## a-InGaZnO<sub>4</sub> obtained at a quenching rate of 270 K ps⁻¹, Ga atom (bonded to 5 O; 3.58 Å from the defect) at an O vacancy holding two H (charge +2; as one H on metal and a hydroxyl; the missing O was bonded to 2 In and 2 Zn; nearest metals Zn at 1.7 Å, Zn at 1.9 Å, In at 2.9 Å, In at 3.4 Å and Ga at 3.5 Å)
DFT-r2SCAN results
remark: such values missed their lab check; a learned potential made the glass; includes a lasting rearrangement of the glass
NQCC C_Q for Ga-71: 22.5 MHz
η (EFG): 0.67